Relaxed structures from a DFT study of Y on Ga's site at the threading screw (c-type) dislocation in GaN (P63mc)

They can include metastable forms and reference structures, such as a clean host or a free molecule. Learned potentials proposed many of the starting structures, and made any amorphous part.

The defect in the dipole's cell (Ga335N336Y), relaxed in r2SCAN:
672
Lattice="17.5781 -19.2567 2.5678 20.6375 19.2567 -2.5087 0 0 10.3674" pbc="T T T"
N 15.378 13.308 -1.41
N 16.966 10.537 -1.347
N 23.313 10.565 -1.3
N 24.896 13.332 -1.29
N 20.139 10.553 -1.246
N 18.545 13.317 -1.199
N 21.723 13.325 -1.164
N 20.116 16.087 -0.955
N 23.293 16.095 -0.992
Ga 13.749 8.7 -0.925
Ga 26.516 8.739 -0.874
Ga 15.345 11.457 -0.814
Ga 15.343 5.95 -0.662
Ga 24.916 5.99 -0.662
Ga 16.94 8.704 -0.689
Ga 23.327 8.73 -0.661
Ga 24.924 11.481 -0.727
Ga 20.134 8.718 -0.598
Ga 18.535 11.461 -0.626
Ga 21.731 11.471 -0.598
Ga 16.93 14.216 -0.588
Ga 18.538 5.964 -0.509
Ga 21.729 5.979 -0.506
Ga 20.127 14.214 -0.467
Ga 23.322 14.224 -0.51
N 4.255 3.241 -0.251
Ga 16.95 3.214 -0.326
Ga 20.138 3.226 -0.273
Ga 23.315 3.245 -0.333
Ga 18.517 16.962 -0.251
Ga 21.705 16.966 -0.228
Ga 12.197 0.463 0.021
Ga 15.383 0.468 -0.007
Ga 18.565 0.471 0.007
Ga 21.734 0.484 0.019
Ga 24.874 0.516 -0.001
N 32.918 3.262 0
N 7.497 3.231 0.058
N 9.263 0.389 0.235
Ga 2.642 2.288 0.233
Ga 23.379 -2.264 0.382
Ga 5.832 2.287 0.353
Ga 34.502 2.279 0.393
N 28.248 -3.162 0.471
Ga 13.825 -2.281 0.484
N 9.053 5.95 0.499
N 31.231 5.963 0.506
Ga 26.558 -2.24 0.608
Y 31.252 1.873 0.561
N 29.507 3.251 0.717
N 10.62 8.704 0.689
Ga 24.977 -5.019 0.778
N 8.948 -3.143 0.779
N 10.739 3.214 0.805
N 29.657 8.736 0.751
N 7.43 -5.921 0.924
Ga 12.244 -5.02 0.913
Ga 10.634 -2.241 0.94
Ga 9.052 2.385 0.871
Ga 7.395 5.032 0.871
Ga 32.886 5.015 0.865
N 12.221 5.945 0.967
N 28.053 5.991 0.962
N 13.792 8.697 1.031
Ga 10.651 -7.766 1.15
Ga 26.567 -7.784 1.073
N 31.376 -3.143 1.114
Ga 8.986 7.779 1.145
N 26.479 8.743 1.08
N 15.39 11.443 1.139
Ga 28.152 -4.997 1.171
N 24.897 11.502 1.227
N 5.814 -3.162 1.317
N 15.37 5.921 1.295
N 24.894 5.963 1.291
N 16.963 8.688 1.265
N 23.31 8.725 1.292
N 18.554 11.462 1.326
Ga 29.74 -7.786 1.432
Ga 9.064 -4.981 1.367
N 13.799 3.137 1.437
N 26.462 3.185 1.366
Ga 10.582 5.024 1.387
Ga 29.698 5.034 1.363
N 18.549 5.934 1.446
N 21.725 5.95 1.448
N 20.137 8.707 1.355
N 21.725 11.482 1.355
N 16.979 14.222 1.362
N 23.31 14.255 1.444
Ga 7.478 -7.766 1.506
N 34.513 -3.152 1.501
Ga 29.751 -2.155 1.508
Ga 12.163 7.787 1.53
N 20.14 14.238 1.485
N 16.969 3.166 1.631
N 23.319 3.186 1.624
Ga 28.109 7.821 1.567
Ga 13.756 10.536 1.634
Ga 31.326 -5.02 1.657
N 7.163 -0.37 1.663
N 28.254 0.392 1.717
N 20.147 3.18 1.682
Ga 26.52 10.575 1.725
N 18.555 16.997 1.7
N 21.717 17.003 1.726
Ga 5.877 -5.028 1.787
N 4.164 -0.389 1.805
N 32.818 -0.279 1.846
Ga 26.521 5.068 1.835
Ga 15.345 7.782 1.833
Ga 15.368 13.258 1.821
Ga 7.398 -2.251 1.89
N 1.022 -0.407 1.851
N 36.06 -0.403 1.915
N 15.412 0.396 1.949
Ga 28.104 2.332 1.879
Ga 13.75 5.028 1.865
Ga 24.927 7.817 1.859
Ga 16.95 10.527 1.882
Ga 23.333 10.563 1.929
Ga 24.929 13.322 1.938
N 29.611 -0.191 1.984
N 12.25 0.29 1.976
N 18.586 0.419 1.963
N 21.771 0.427 1.976
N 24.974 0.417 1.962
Ga 18.542 7.791 1.994
Ga 21.736 7.806 2.004
Ga 20.14 10.546 1.984
Ga 18.546 13.283 2.027
Ga 32.893 -2.249 2.119
Ga 12.229 2.22 2.053
Ga 16.947 5.042 2.096
Ga 23.332 5.063 2.093
Ga 21.735 13.303 2.065
Ga 4.25 -2.278 2.188
N 2.621 2.352 2.189
Ga 20.141 5.052 2.165
Ga 23.325 16.059 2.235
N 15.436 -16.03 2.311
N 18.624 -16.022 2.252
N 17.016 -2.335 2.28
N 20.207 -2.325 2.263
N 23.41 -2.322 2.341
Ga 8.805 0.345 2.309
Ga 15.378 2.289 2.317
Ga 24.925 2.318 2.297
N 5.806 2.381 2.302
Ga 20.132 16.041 2.273
N 13.836 -2.36 2.435
Ga 18.559 2.301 2.399
Ga 21.743 2.31 2.402
N 34.431 2.365 2.363
N 17.007 -13.286 2.508
N 20.215 -13.283 2.512
N 18.613 -5.069 2.486
N 21.811 -5.062 2.532
N 18.61 -10.547 2.609
N 17.012 -7.809 2.633
N 20.213 -7.806 2.617
N 15.419 -5.078 2.587
N 26.641 -2.342 2.587
Ga 2.601 0.463 2.589
Ga 5.718 0.475 2.584
N 13.802 -13.272 2.67
N 23.426 -13.289 2.69
N 15.407 -10.545 2.691
N 21.816 -10.546 2.683
N 25.007 -5.051 2.733
Ga 17.004 -0.452 2.701
Ga 20.18 -0.444 2.705
Ga 23.368 -0.432 2.733
Ga 34.48 0.464 2.677
Ga 37.655 0.456 2.666
Ga 17.038 -16.978 2.807
N 13.813 -7.813 2.802
N 23.413 -7.801 2.752
Ga 13.845 -0.458 2.753
Ga 26.576 -0.429 2.752
N 8.966 2.271 2.827
N 31.168 2.458 2.832
N 7.423 5.06 2.824
N 32.847 5.096 2.83
N 25.016 -10.552 2.912
N 12.2 -10.534 2.923
N 12.232 -5.088 2.865
N 10.68 -2.42 2.9
Ga 31.416 0.596 2.938
N 26.6 -7.803 3.028
Ga 18.615 -3.2 2.979
Ga 21.8 -3.189 3.014
Ga 4.204 3.213 2.976
Ga 15.422 -14.222 3.132
Ga 18.611 -14.22 3.063
Ga 21.795 -14.22 3.147
N 10.61 -7.767 3.107
N 28.199 -5.071 3.127
Ga 15.443 -3.208 3.069
Ga 10.717 -0.533 3.107
N 9.031 7.766 3.103
Ga 17.018 -11.468 3.242
Ga 20.203 -11.465 3.241
Ga 17.028 -5.958 3.206
Ga 20.208 -5.951 3.182
Ga 24.995 -3.169 3.184
Ga 15.432 -8.715 3.348
Ga 18.614 -8.711 3.258
Ga 21.796 -8.707 3.321
Ga 23.389 -5.943 3.307
N 9.011 -4.988 3.328
Ga 7.378 3.18 3.27
Ga 32.849 3.233 3.277
N 10.627 4.971 3.349
N 29.624 5.046 3.323
Ga 13.832 -11.461 3.399
Ga 23.384 -11.468 3.4
N 29.786 -7.799 3.389
Ga 13.853 -5.972 3.388
Ga 12.302 -3.238 3.367
N 29.915 -2.475 3.446
Ga 24.973 -8.714 3.532
N 7.434 -7.75 3.463
N 12.204 7.751 3.488
N 28.065 7.808 3.522
Ga 12.239 -8.702 3.579
Ga 26.554 -5.956 3.594
N 31.416 -5.08 3.606
N 13.792 10.525 3.59
Ga 10.651 -11.467 3.697
Ga 10.656 -5.93 3.732
N 5.846 -4.978 3.745
Ga 28.181 -3.243 3.678
Ga 8.979 5.925 3.723
Ga 31.283 5.959 3.724
N 26.487 10.571 3.68
N 7.43 -2.17 3.849
N 27.965 2.28 3.834
N 13.796 4.986 3.822
N 26.457 5.051 3.79
N 15.377 7.762 3.789
N 24.895 7.807 3.813
N 16.969 10.531 3.836
N 15.384 13.292 3.773
Ga 9.065 -8.69 3.912
Ga 28.15 -8.714 3.859
Ga 29.659 3.214 3.946
N 18.554 7.778 3.947
Ga 10.572 8.697 3.916
N 20.144 10.547 3.936
N 23.315 10.564 3.883
N 24.898 13.331 3.894
Ga 29.75 -5.968 4.014
Ga 9.081 -3.163 3.983
N 12.242 2.177 3.998
Ga 10.565 3.138 3.998
N 23.304 5.041 4.047
N 21.726 7.794 3.957
Ga 29.702 8.727 3.979
N 18.558 13.301 3.98
N 21.727 13.322 4.019
N 32.999 -2.258 4.06
N 4.257 -2.231 4.143
Ga 29.696 -0.713 4.111
N 16.966 5.012 4.05
N 20.139 5.027 4.118
Ga 7.479 -5.927 4.151
N 24.87 2.286 4.248
Ga 12.153 5.931 4.195
Ga 28.102 5.982 4.18
N 20.125 16.079 4.228
N 23.297 16.093 4.191
N 15.382 2.247 4.271
Ga 13.749 8.696 4.259
Ga 26.518 8.736 4.309
Ga 31.395 -3.296 4.358
N 18.556 2.265 4.353
N 21.724 2.276 4.355
Ga 15.347 11.446 4.371
Ga 5.898 -3.174 4.541
N 2.647 0.503 4.541
N 5.85 0.536 4.516
Ga 15.343 5.949 4.522
Ga 24.918 5.992 4.521
Ga 16.941 8.7 4.495
Ga 23.328 8.729 4.523
Ga 24.925 11.48 4.456
N 34.505 0.491 4.631
N 37.679 0.494 4.619
Ga 26.499 3.264 4.589
Ga 20.136 8.714 4.585
Ga 18.54 11.451 4.557
Ga 21.733 11.469 4.585
Ga 16.945 14.189 4.59
Ga 34.533 -3.236 4.715
N 13.776 -0.507 4.71
N 16.976 -0.49 4.656
N 20.155 -0.482 4.659
N 23.308 -0.478 4.685
N 26.39 -0.481 4.708
Ga 13.742 3.2 4.659
Ga 18.539 5.963 4.675
Ga 21.73 5.978 4.678
Ga 20.132 14.208 4.716
Ga 23.324 14.222 4.673
N 17.006 -16.914 4.764
N 31.298 0.343 4.804
N 18.599 -3.226 4.934
Ga 7.507 -0.402 4.902
Ga 27.991 0.529 4.906
N 4.251 3.241 4.933
Ga 16.951 3.213 4.858
Ga 20.139 3.226 4.911
Ga 23.319 3.246 4.851
Ga 18.525 16.948 4.928
N 18.605 -14.173 5.017
N 15.392 -3.23 5.025
N 21.802 -3.222 4.97
Ga 4.26 -0.448 5.039
Ga 21.709 16.963 4.954
N 15.406 -14.175 5.089
N 21.802 -14.166 5.1
N 20.211 -5.963 5.136
N 25.011 -3.219 5.144
Ga 1.061 -0.461 5.08
Ga 32.942 -0.537 5.096
Ga 36.095 -0.473 5.139
N 10.464 -0.404 5.088
N 17.007 -11.44 5.196
N 20.209 -11.437 5.194
N 18.61 -8.702 5.212
N 17.005 -5.965 5.16
Ga 12.197 0.463 5.204
Ga 15.383 0.468 5.177
Ga 18.565 0.471 5.191
Ga 21.733 0.484 5.202
Ga 24.872 0.516 5.181
N 7.496 3.23 5.241
N 15.406 -8.701 5.302
N 21.814 -8.704 5.275
N 13.796 -5.96 5.345
N 23.416 -5.965 5.263
N 12.167 -3.204 5.33
N 32.825 3.224 5.252
N 13.806 -11.434 5.354
N 23.41 -11.45 5.354
N 9.263 0.39 5.418
Ga 2.636 2.289 5.416
Ga 15.415 -16.052 5.542
Ga 18.604 -16.048 5.482
N 12.199 -8.697 5.536
N 25.013 -8.721 5.489
Ga 17.006 -2.283 5.509
Ga 20.193 -2.278 5.49
Ga 5.83 2.287 5.536
N 26.613 -5.966 5.552
N 28.235 -3.191 5.637
Ga 23.378 -2.264 5.566
Ga 34.474 2.263 5.582
Ga 17.014 -13.299 5.737
Ga 20.195 -13.295 5.741
N 10.606 -11.453 5.655
N 10.591 -5.931 5.692
Ga 18.61 -5.033 5.716
Ga 13.825 -2.281 5.668
N 9.052 5.948 5.682
N 31.228 5.973 5.683
Ga 18.608 -10.542 5.839
N 28.197 -8.73 5.817
Ga 20.204 -7.786 5.847
Ga 15.426 -5.036 5.818
Ga 21.796 -5.029 5.761
Ga 26.557 -2.241 5.788
Ga 13.835 -13.291 5.892
Ga 23.377 -13.302 5.916
Ga 15.426 -10.542 5.921
Ga 21.793 -10.543 5.912
N 9.02 -8.693 5.868
Ga 17.019 -7.788 5.864
Ga 31.276 2.286 5.945
N 29.599 3.207 5.908
N 10.618 8.699 5.872
N 29.656 8.735 5.936
Ga 13.833 -7.787 6.032
Ga 23.388 -7.787 5.981
N 29.792 -5.959 5.971
Ga 24.976 -5.021 5.96
N 8.948 -3.143 5.962
N 10.739 3.213 5.989
Ga 24.977 -10.556 6.14
Ga 12.238 -10.539 6.15
N 7.431 -5.921 6.108
Ga 12.244 -5.02 6.096
Ga 10.634 -2.241 6.124
Ga 9.051 2.385 6.055
Ga 7.394 5.031 6.054
Ga 32.877 5.04 6.059
N 28.06 5.97 6.136
N 12.221 5.943 6.151
N 13.792 8.693 6.215
Ga 10.651 -7.765 6.334
Ga 26.564 -7.791 6.255
N 31.392 -3.179 6.289
Ga 8.984 7.776 6.329
N 26.483 8.735 6.264
N 15.392 11.43 6.324
Ga 28.142 -5.019 6.352
N 16.964 8.682 6.449
N 24.9 11.498 6.411
N 5.816 -3.162 6.5
N 26.501 3.172 6.547
Ga 29.707 5.038 6.526
N 15.371 5.918 6.479
N 24.903 5.955 6.477
N 20.14 8.701 6.539
N 23.314 8.721 6.477
N 18.56 11.449 6.51
N 21.728 11.478 6.539
N 16.996 14.185 6.543
Ga 29.739 -7.795 6.616
Ga 9.064 -4.981 6.551
N 13.799 3.136 6.62
Ga 10.582 5.023 6.571
N 18.551 5.931 6.63
N 21.729 5.946 6.632
N 23.312 14.253 6.627
Ga 7.478 -7.766 6.69
N 34.542 -3.196 6.668
Ga 29.714 -2.26 6.672
Ga 12.162 7.784 6.714
Ga 28.112 7.809 6.745
N 20.144 14.231 6.67
Ga 31.329 -5.045 6.843
N 7.164 -0.37 6.847
N 16.97 3.165 6.815
N 23.331 3.184 6.807
Ga 13.755 10.531 6.818
N 28.229 0.351 6.879
N 20.151 3.179 6.866
Ga 26.523 10.57 6.907
N 18.557 16.982 6.884
N 21.72 17 6.909
Ga 5.878 -5.028 6.971
N 1.031 -0.411 7.035
N 4.168 -0.39 6.989
N 32.942 -0.428 7.033
Ga 13.75 5.026 7.049
Ga 26.529 5.055 7.021
Ga 15.346 7.78 7.017
Ga 24.93 7.812 7.042
Ga 15.372 13.246 7.004
Ga 7.399 -2.251 7.074
N 36.083 -0.418 7.098
N 15.412 0.395 7.133
N 18.586 0.419 7.147
N 24.97 0.414 7.144
Ga 28.138 2.287 7.05
Ga 16.952 10.521 7.066
Ga 23.336 10.56 7.113
Ga 24.931 13.32 7.122
N 29.499 -0.335 7.204
N 12.25 0.29 7.16
N 21.771 0.426 7.159
Ga 12.229 2.219 7.237
Ga 18.544 7.788 7.178
Ga 21.739 7.803 7.188
Ga 20.145 10.539 7.168
Ga 18.557 13.266 7.214
Ga 21.739 13.299 7.249
Ga 32.926 -2.341 7.304
Ga 16.948 5.041 7.28
Ga 20.144 5.051 7.349
Ga 23.336 5.06 7.277
N 18.615 -16.02 7.436
Ga 4.252 -2.279 7.371
N 20.206 -2.325 7.446
N 2.625 2.351 7.372
Ga 23.327 16.057 7.418
N 15.405 -16.024 7.498
N 17.015 -2.336 7.463
N 23.406 -2.322 7.525
Ga 8.806 0.345 7.493
Ga 15.379 2.288 7.501
Ga 24.939 2.315 7.476
N 34.466 2.331 7.539
N 5.808 2.381 7.485
Ga 20.138 16.036 7.455
N 13.836 -2.36 7.619
Ga 18.561 2.3 7.582
Ga 21.749 2.309 7.585
N 17.003 -13.287 7.693
N 20.213 -13.284 7.695
N 18.612 -5.07 7.67
N 21.808 -5.063 7.716
N 18.609 -10.547 7.792
N 17.011 -7.81 7.817
N 20.211 -7.806 7.8
N 15.418 -5.079 7.771
N 26.635 -2.348 7.767
Ga 31.359 0.422 7.774
Ga 2.606 0.462 7.772
Ga 5.719 0.475 7.768
Ga 37.665 0.45 7.848
N 13.795 -13.283 7.85
N 23.425 -13.291 7.873
N 15.405 -10.548 7.875
N 21.814 -10.547 7.867
N 23.41 -7.803 7.935
N 25.003 -5.056 7.916
Ga 13.845 -0.458 7.937
Ga 17.004 -0.452 7.885
Ga 20.18 -0.445 7.889
Ga 23.366 -0.432 7.917
Ga 26.566 -0.434 7.932
Ga 34.5 0.431 7.87
Ga 17.022 -16.972 7.987
N 13.812 -7.813 7.985
N 12.232 -5.089 8.048
N 8.966 2.272 8.011
N 31.253 2.344 7.964
N 7.423 5.061 8.008
N 32.842 5.088 8.004
N 25.013 -10.557 8.096
N 12.2 -10.534 8.107
N 10.68 -2.42 8.084
Ga 18.609 -14.22 8.247
N 26.594 -7.814 8.211
Ga 18.614 -3.2 8.163
Ga 21.798 -3.19 8.198
Ga 4.206 3.213 8.159
Ga 15.419 -14.223 8.32
Ga 21.793 -14.22 8.331
N 10.61 -7.768 8.291
N 28.18 -5.102 8.31
Ga 15.443 -3.209 8.253
Ga 10.717 -0.534 8.291
N 9.032 7.767 8.287
Ga 17.017 -11.469 8.426
Ga 20.201 -11.465 8.425
Ga 18.613 -8.712 8.442
Ga 17.027 -5.959 8.39
Ga 20.206 -5.952 8.366
Ga 24.991 -3.172 8.365
Ga 32.911 3.209 8.432
Ga 15.431 -8.717 8.532
Ga 21.795 -8.708 8.505
Ga 23.385 -5.945 8.491
N 9.011 -4.989 8.512
Ga 7.379 3.181 8.454
N 10.627 4.972 8.533
N 29.62 5.068 8.486
Ga 13.83 -11.463 8.583
Ga 23.382 -11.471 8.584
N 7.434 -7.751 8.647
N 29.783 -7.81 8.573
Ga 13.853 -5.972 8.572
Ga 12.302 -3.239 8.551
N 29.882 -2.59 8.589
Ga 24.968 -8.72 8.717
N 12.204 7.753 8.672
N 28.063 7.811 8.701
Ga 12.239 -8.701 8.763
Ga 26.541 -5.972 8.781
N 31.416 -5.111 8.792
N 13.791 10.53 8.775
Ga 10.651 -11.461 8.884
Ga 10.656 -5.931 8.916
N 5.846 -4.978 8.929
Ga 28.151 -3.28 8.873
Ga 8.98 5.926 8.907
Ga 31.292 5.952 8.917
N 26.486 10.572 8.863
Ga 28.147 -8.72 9.043
N 7.431 -2.17 9.032
N 27.938 2.241 9.003
N 13.796 4.986 9.006
N 26.462 5.043 8.978
N 15.376 7.764 8.973
N 24.895 7.806 8.996
Ga 9.064 -8.69 9.096
Ga 29.531 3.294 9.145
N 18.552 7.78 9.131
N 21.725 7.796 9.141
Ga 10.573 8.7 9.1
Ga 29.744 -5.98 9.196
Ga 9.081 -3.163 9.167
N 33.027 -2.385 9.24
Ga 29.651 -0.815 9.209
N 12.242 2.178 9.181
Ga 10.565 3.139 9.182
N 16.966 5.013 9.234
N 23.303 5.04 9.23
Ga 29.702 8.727 9.163
Ga 7.479 -5.927 9.335
N 4.258 -2.232 9.327
N 20.138 5.028 9.302
N 24.862 2.281 9.427
Ga 12.154 5.933 9.378
Ga 28.09 6 9.379
Ga 31.374 -3.323 9.542
N 15.381 2.248 9.454
N 18.556 2.265 9.536
N 21.722 2.276 9.538
N 31.309 0.011 9.62
Ga 5.898 -3.174 9.725
N 2.647 0.501 9.725
N 5.85 0.536 9.7
N 16.976 -0.49 9.839
N 20.156 -0.482 9.842
N 34.484 0.457 9.829
N 37.676 0.487 9.803
Ga 13.742 3.2 9.843
Ga 26.484 3.253 9.78
N 17.017 -16.919 9.943
Ga 34.559 -3.287 9.911
N 13.776 -0.507 9.893
N 23.311 -0.479 9.87
N 26.394 -0.482 9.896
N 18.599 -3.226 10.118
Ga 7.507 -0.403 10.086
Ga 28.014 0.487 10.11
N 18.605 -14.174 10.201
N 15.392 -3.231 10.209
N 21.803 -3.223 10.154
Ga 32.935 -0.647 10.176
Ga 4.26 -0.449 10.223
N 15.404 -14.181 10.275
N 21.802 -14.166 10.284
N 17.005 -5.965 10.344
N 20.211 -5.963 10.32
N 25.013 -3.219 10.327
Ga 1.061 -0.464 10.263
Ga 36.092 -0.485 10.324
N 10.464 -0.404 10.272
N 17.006 -11.441 10.38
N 20.209 -11.437 10.378
N 18.61 -8.702 10.396
N 23.417 -5.964 10.447
N 13.805 -11.439 10.537
N 23.41 -11.449 10.538
N 15.405 -8.702 10.485
N 21.814 -8.704 10.459
N 13.796 -5.961 10.528
N 12.167 -3.204 10.514
Ga 15.433 -16.062 10.722
Ga 18.61 -16.05 10.664
N 12.199 -8.698 10.72
N 25.015 -8.718 10.674
N 26.617 -5.958 10.741
Ga 17.006 -2.283 10.693
Ga 20.193 -2.278 10.674
N 10.606 -11.459 10.842
Ga 17.013 -13.301 10.921
Ga 20.195 -13.294 10.925
N 10.591 -5.931 10.875
Ga 18.61 -5.033 10.9
Ga 21.796 -5.029 10.945
Ga 18.608 -10.543 11.023
N 28.199 -8.726 11.001
Ga 17.019 -7.789 11.048
Ga 20.204 -7.787 11.031
Ga 15.426 -5.036 11.001
Ga 13.832 -13.297 11.083
Ga 23.378 -13.301 11.1
Ga 15.425 -10.544 11.105
Ga 21.793 -10.542 11.096
N 9.02 -8.694 11.052
Ga 13.833 -7.788 11.216
Ga 23.389 -7.786 11.165
N 29.793 -5.949 11.155
Ga 24.978 -10.554 11.324
Ga 12.239 -10.541 11.334
